DFT results

Calculations on BaPbI (space group R-3m) with HSE06 yield an isolated monolayer bandgap (HSE06) of 0.36 eV.
Calculations on Bi₂PbO₄ (space group Pcc2, no. 27) with HSE06 yield an isolated monolayer bandgap (HSE06) of 2.74 eV.
Calculations on Pb₂BaAs₂ (space group R-3m, no. 166) with HSE06 yield an isolated monolayer bandgap (HSE06) of 1.03 eV.
Calculations on Cu₃Ga₇Al₄N₄H₁₂Se₁₈ (space group C2, no. 5) with HSE06 yield an isolated monolayer bandgap (HSE06) of 1.28 eV.
With HSE06, we obtain for Ga₃Te₂S (space group Cm, no. 8) an isolated monolayer bandgap (HSE06) of 2.63 eV.